Simulation summary

| Compound | Space group | Functional | Electronic DOS in a window of about ±0.4 eV centered on the Fermi energy [states/eV per atom] |
|---|---|---|---|
| Y<sub>2</sub>Ni<sub>4</sub>AuAs<sub>3</sub> | P-4m2, no. 115 | BEEF-vdW | 0.600 |